Calculated properties

According to SG4, the (001) face of CuIn4 in #125 (5.8 Å film) has a mean density of states in a window of roughly ±0.2 eV centred on E_F of 0.453 states/eV per atom.